A (101̄0) slab of 4H-SiC (8.0 Å film, hydrogen-capped) was studied in MACE-MPA-0 (machine-learned potential), where its surface formation energy with respect to the bulk and H₂ molecules equals -0.376 J/m2. Within LDA, the (11-20) surface of R8 Si (R-3) (16.4 Å film, hydrogen-capped) (remark: doubtful: it includes the strain energy of another functional's geometry) is found to have a surface formation energy with respect to the bulk and H₂ molecules of 0.051 J/m2. A (001) slab of Ge (P4₃2₁2, #96) (8.8 Å film, hydrogen-capped) was studied in PET-OMAD-S (machine-learned potential), where its surface formation energy with respect to the bulk and H₂ molecules equals 0.440 J/m2. The (110) surface of zinc-blende SiGe (F-43m) (11.9 Å film, hydrogen-capped) was studied in PBEsol (remark: doubtful: it includes the strain energy of another functional's geometry), where its surface formation energy with respect to the bulk and H₂ molecules equals 0.254 J/m2. Within PET-OMat-S (machine-learned potential), the (001) surface of SnGeSi (C2/m) (5.3 Å film, hydrogen-capped) is found to have a surface formation energy with respect to the bulk and H₂ molecules of 0.464 J/m2. The (100) surface of Si3GeSn2 (I-4m2) (4.1 Å film, hydrogen-capped) was studied in MACE-MPA-0 (machine-learned potential), where its surface formation energy with respect to the bulk and H₂ molecules equals 0.176 J/m2. The (010) surface of Ge5Si (Imm2) (6.1 Å film, hydrogen-capped) was studied in WC (remark: doubtful: it includes the strain energy of another functional's geometry), where its surface formation energy with respect to the bulk and H₂ molecules equals 0.247 J/m2. The (10-10) surface of lonsdaleite (C) (P63/mmc) (4.4 Å film, hydrogen-capped) was studied in PBE, where its surface formation energy with respect to the bulk and H₂ molecules equals -0.734 J/m2.